Calculated properties

Al_Hf at the (-111) twin boundary in monoclinic HfO2, Hf-site substitutional, d = 3.7 Å from the boundary plane, q = -1, 1 solute per 1.32 nm² of boundary area
functional: r2SCAN meta-GGA
remark: not checked against measurements; no finite-size charge correction; the two grains differ in potential
segregation energy relative to a substitutional site in bulk HfO2 (negative = favorable segregation): 0.01 eV